DFT-PBEsol predicts that cleavage through a sheet of Cd on Co sites in the (0001) plane of Co (space group P63/mmc) (4.78 Cd per nm² or 1 per 4 primitive cells of the plane, neutral cell, cut between atomic planes 1.98 Å apart) has a traction at a rigid opening displacement of 0.25 Å of 24.6 GPa, a traction at a rigid opening displacement of 0.45 Å of 30.4 GPa, a traction at a rigid opening displacement of 0.53 Å of 30.8 GPa, a traction at a rigid opening displacement of 0.65 Å of 30.0 GPa, a traction at a rigid opening displacement of 0.9 Å of 25.5 GPa and a traction at a rigid opening displacement of 1.4 Å of 15.0 GPa.